Simulation summary

Calculations on hexagonal Ti$_{2}$NiAl$_{3}$ (P6$_{3}$/mmc, No. 194) with DFT-PBEsol yield a lattice parameter a of 5.100 Å, a c-axis length of 7.761 Å, a crystal density of 4.472 g/cm^3, an avg. NN distance r$_{NN}$ of 2.569 Å and a shortest interatomic distance of 2.442 Å.
With DFT-r2SCAN, we obtain for Fe5Co3 (Im-3m) a formation energy of -0.19 eV atom⁻¹.
With DFT-r2SCAN, we obtain for the (110) surface of HfTiFeIr (F-43m) (4.4 Å film) (remark: doubtful: it includes the strain energy of another functional's geometry) a γ$_{surf}$ of 2.11 J/m^2.
With HSE12, we obtain for the (010) surface of monoclinic FeCr$_{2}$Se$_{4}$ (C2/m, No. 12) (film thickness 3.6 Å) an E$_{vac}$ − E$_{VBM}$ of 6.02 eV.
With HSEsol, we obtain for the (10$\bar{1}$0) surface of hexagonal Y$_{3}$CuGa$_{2}$Al$_{3}$ (P$\bar{6}$2m, No. 189) (film thickness 6.0 Å) a computed energy band gap of 0.00 eV.
Calculations on SrNiGa3 (I4mm) with DFT-r2SCAN yield a lattice parameter a of 4.292 Å, a c-axis length of 10.37 Å, a crystal density of 6.179 g/cm^3, an avg. NN distance r$_{NN}$ of 2.570 Å and a shortest interatomic distance of 2.404 Å.
Calculations on the (010) surface of MgIn3Sn2 (Cmmm) (21.4 Å film) with DFT-r2SCAN yield a γ$_{surf}$ of 0.30 J/m^2.
With DFT-r2SCAN, we obtain for a two-dimensional structure of monoclinic MoReS$_{3}$Se (P2/m, No. 10) (thickness of 2 layers) a near-Fermi-level density of states (DOS, window half-width ≈ 0.2 eV) of 0.495 states/eV per atom.
Calculations on hydrogen substituting for oxygen (site 2 of 5) in triclinic Li$_{4}$MoO$_{5}$ (P$\bar{1}$, No. 2) (substitution level 1/20) with DFT-r2SCAN yield a ΔE$_{sub}$ of 4.00 eV.
With DFT-PBEsol, we obtain for monoclinic Au$_{2}$Cu$_{8}$Si (C2/m, No. 12) an elastic-constant Debye temperature T$_{D}$ of 272.2 K.
Calculations on monoclinic Zr$_{4}$Ir$_{4}$SiGe$_{3}$ (Pm, No. 6) with DFT-r2SCAN yield a Ge–neighbour distance averaged over the 9 closest atoms of 2.698 Å and a Si–neighbour distance averaged over the 9 closest atoms of 2.660 Å.
Calculations on Pb substituting for In (next to 1 In and 3 S) in In3GaSeS3 (Pm) (1 in 12) with optB88-vdW yield a total spin magnetic moment of the cell of 0.961 μB and a largest local spin magnetic moment μ$_{spin}$ of 0.179 μB.
With DFT-r2SCAN, we obtain for rhombohedral YIn$_{3}$Te$_{4}$ (R$\bar{3}$m, No. 166) a lattice parameter a of 4.398 Å and a c-axis length of 46.51 Å.
Calculations on monoclinic Mo$_{3}$Re$_{2}$S$_{10}$ (Cm, No. 8) with PET-MAD-S 1.6 (machine-learned potential) (remark: doubtful: it includes the strain energy of another functional's geometry) yield a formation energy of -0.76 eV atom⁻¹.
With DFT-PBEsol, we obtain for tetragonal MgHf$_{2}$Zr (P4mm, No. 99) (remark: without LO-TO splitting) a highest optical phonon frequency at Γ of 225 cm⁻¹.
Calculations on orthorhombic V$_{5}$Pd (Cmmm, No. 65) with DFT (LDA) yield a computed energy band gap of 0.00 eV.
With DFT-HSE06, we obtain for orthorhombic SrFe$_{2}$ZrO$_{6}$ (Pmn2$_{1}$, No. 31) (remark: not the ground state; doubtful: it includes the strain energy of another functional's geometry) a formation energy of -2.44 eV atom⁻¹.
With DFT-r2SCAN, we obtain for cubic TiTcPtAl (F$\bar{4}$3m, No. 216) a lattice parameter a of 6.129 Å.
With PET-OMat-S (machine-learned potential), we obtain for neutral hydrogen at an interstitial site in trigonal SrBi$_{2}$O$_{6}$ (P$\bar{3}$1m, No. 162) (27 atoms per supercell, pure elements as reference) a formation energy E$_{f}$ of -1.33 eV.
Calculations on a two-dimensional structure of rhombohedral HfTe$_{2}$ (R$\bar{3}$m, No. 166) (thickness of 3 layers) with GAM yield a near-Fermi-level density of states (DOS, window half-width ≈ 0.2 eV) of 0.259 states/eV per atom.
With r²SCAN+rVV10, we obtain for the (100) surface of orthorhombic TiAl$_{2}$ (Pmmn, No. 59) (film thickness 4.6 Å) a work function φ of 3.90 eV.
With MS1, we obtain for L12 YPd$_{3}$ (Pm$\bar{3}$m, No. 221) a near-Fermi-level density of states (DOS, window half-width ≈ 0.2 eV) of 0.610 states/eV per atom and an average Fermi velocity of 4.004 10⁵ m/s.
Calculations on rhombohedral Mg$_{2}$YPd$_{4}$Al (R$\bar{3}$m, No. 166) with r²SCAN+SOC yield a near-Fermi-level density of states (DOS, window half-width ≈ 0.4 eV) of 0.373 states/eV per atom.
Calculations on a sheet of Bi5SbS4Te5 (Cm) (1 layer) with PET-OMat-S+D3(BJ) (machine-learned potential) yield a formation energy of -0.21 eV atom⁻¹.